Computed values

Compound & Space group & Method & RPA cohesive energy [eV per atom] \\
\hline
ScTi2N3 & P-3m1 & the RPA on formation and cohesion (on r2SCAN's orbitals) & 6.45 \\